Simulation summary

Sn2Si5 (space group C2/m), P substituting for Si (site 2 of 5), 1 in 30; HSE06 hybrid DFT (remark: doubtful); net spin moment of the cell: 0.500 μB; largest spin moment on one atom: 0.033 μB
AgMgZr, (110)-oriented film, ca. 12 Å thick, in the ordered crystal's own setting, outermost Ag sites occupied by Cu; DFT (PBEsol); density of states within about 0.2 eV of the Fermi level: 0.733 states/eV per atom; spin polarisation near the Fermi level: -1.19 %; largest spin moment on one atom: 0.189 μB
ZrNbMo2Cr4C4 (space group I4mm); HSE06 hybrid DFT; volume: 11 Å³/atom
AgMnPd₁₄ (space group P4/mmm), neutral palladium vacancy defect (VPd) (site 1 of 5), 32-atom host supercell, chemical potentials taken from the elemental phases; MS-PBEl (remark: doubtful: it includes the strain energy of another functional's geometry); formation energy: 1.4 eV
GaMg₂ (space group P6₃/mmc), (0001) facet, 7.2 Å thin film; HSE06 hybrid DFT (remark: doubtful); density of states within about 0.2 eV of the Fermi level: 0.442 states/eV per atom
NpIr2Si2 (space group P4/nmm), neutral Ir-on-Np antisite, 40-atom cell; DFT (PBEsol) (remark: not the ground state); mean outward shift of the defect site's first shell of neighbours: -0.044 Å; largest shift of a host atom: 0.195 Å
Mo₄S₂Se₃Te₃ (space group P1), neutral molybdenum vacancy defect (VMo) (next to 2 S, 1 Se and 3 Te), 24-atom host supercell, chemical potentials taken from the elemental phases; r²SCAN+rVV10+SOC (remark: doubtful: it includes the strain energy of another functional's geometry); formation energy: 4.0 eV
MnCo4Al5 (space group P4/mmm); DFT (PBEsol); formation energy: -0.5 eV/atom
strontium zinc oxide (space group Pna2₁), (010) facet, 10.8 Å thin film; HISS; electron affinity: 1.3 eV
BaP₄Pd₂ (space group I4/mmm), sulfur dopant on a phosphorus site (SP), 1 out of 16; r²SCAN+D3(BJ); substitution energy: 0.4 eV
ordered AlP₀.₈Sb₀.₂ (space group Cm); HSE06 hybrid DFT; shortest distance between two atoms: 2.364 Å
In₆S₂Se₃Te (space group Cm), 2D form, 2-layer slab; rVV10 (remark: doubtful); electron affinity: 4.8 eV